formula; case; functional; remark; stiffness coefficient C44 [GPa]; stiffness coefficient C55 [GPa]; stiffness coefficient C66 [GPa]
polar o-HfO₂ co-doped with cation-site La (12.5%) and anion-site F (6.25%); fully relaxed (zero stress), one Hf₂₈La₄O₆₀F₄ SQS realization, single ferroelectric domain, Voigt axes 1 ∥ long lattice vector and 3 ∥ P counted from fluorite; r2SCAN meta-GGA; not checked against measurements; 81; 78; 102
Pca2₁ ZrO₂ with Ca on 6.25% and Nb on 12.5% of the cation sites; fully relaxed (zero stress), one Zr₂₆Nb₄Ca₂O₆₄ SQS realization, single ferroelectric domain, Voigt axes 1 ∥ long lattice vector and 3 ∥ P counted from fluorite; r2SCAN+rVV10; not checked against measurements; 78; 76; 112
polar orthorhombic ZrO₂ (space group 29) with cation-site Tb at 12.5% and compensating O vacancies on 3.12% of the O sublattice; fully relaxed (zero stress), one Zr₂₈Tb₄O₆₂ SQS realization, single ferroelectric domain, Voigt axes 1 ∥ long lattice vector and 3 ∥ P counted from fluorite; DFT (PBEsol); "not checked against measurements; a more distorted form of the stress-free polar phase is lower"; 66; 64; 94
Ti-alloyed polar Pca2₁ Hf₀.₂₅Zr₀.₇₅O₂ with Ti on 3.12% of cation sites; fully relaxed (zero stress), one Zr₂₄Hf₇TiO₆₄ SQS realization, single ferroelectric domain, Voigt axes 1 ∥ long lattice vector and 3 ∥ P counted from fluorite; HSE06 hybrid DFT; not checked against measurements; 89; 77; 121
polar orthorhombic (Pca21) ZrO2 with Ca on 6.25% of the cation sites and compensating vacancies on 3.12% of the O sites; (111) film at 0% biaxial strain, one quasi-random Zr30Ca2O62 cell, single domain, axis 1 the long one and 3 along the polarization as counted from fluorite; r2SCAN+rVV10; "not checked against measurements; the polar phase is strongly distorted"; 69; 59; 82
Pca2₁ HfO₂ with La on 6.25% and V on 6.25% of the cation sites; fully relaxed (zero stress), one Hf₂₈La₂V₂O₆₄ SQS realization, single ferroelectric domain, Voigt axes 1 ∥ long lattice vector and 3 ∥ P counted from fluorite; r2SCAN+rVV10; not checked against measurements; 76; 62; 87
polar orthorhombic HfO₂ (space group 29) with cation-site Ba at 6.25% and compensating O vacancies on 3.12% of the O sublattice; (111) thin film under 0% epitaxial strain, equal biaxial, one Hf₃₀Ba₂O₆₂ SQS supercell, single-domain, Cartesian 1 along the longest lattice vector of the polar cell, 3 along +P with fluorite as the zero of polarization; DFT (PBEsol); not checked against measurements; 86; 77; 104
polar orthorhombic (Pca21) ZrO2 with Ce on 12.5% of the cation sites, with the dopants filling adjacent cation planes in turn, normal to the polar phase's a axis; stress-free, Zr28Ce4O64 cell, single domain, axis 1 the long one and 3 along the polarization as counted from fluorite; r2SCAN+rVV10; not checked against measurements; 84; 82; 114